Calculated properties

Compound  Space group  Case  Functional  Density of states within about 0.4 eV of the Fermi level [states/eV per atom]
6R-TaSe<sub>2</sub>  R3m  Ge substituting for Ta (site 2 of 2), 1/8 substitution  mBEEF  0.460